DFT results

We ran r2SCAN+rVV10 on the reaction Ga(CH3)3(g) → Ga(CH3)2* + CH3* (dissociative adsorption; Ga(CH3)2 goes to the As atom and CH3 to the Ga atom) at two bonded surface atoms (bare Ga and bare As) on +1.5% biaxially strained clean GaAs(110) (A = 1.39 nm² per surface cell) (remark: not checked against measurements) and found that its energy of adsorption before reaction, with negative values for bound states is -0.98 eV and its energy change on going from the separated reactants to the product is -1.44 eV.
We ran r2SCAN with half a core hole on an O atom (neighbours Ga at 1.97 Å (which has 4 O), Ga at 1.99 Å (4 O), Zn at 2.11 Å (4 O), In at 2.30 Å (6 O); 2.21 Å from the defect) at an O vacancy (charge +2; the missing O was bonded to 1 In, 1 Ga and 1 Zn; nearest metals Ga at 2.1 Å, Zn at 2.1 Å, In at 2.3 Å, In at 3.7 Å and In at 3.8 Å) in In-Ga-Zn oxide (amorphous, 2:1:1 metal atomic ratio) (remark: such values missed their lab check; a learned potential made the glass) and found that its oxygen K-edge absorption threshold shift ΔE relative to the same atom in the absence of the defect is 0.30 eV and its ΔE$_{centroid}$ (O K-edge XAS, relative to the same atom without the defect) is -0.07 eV.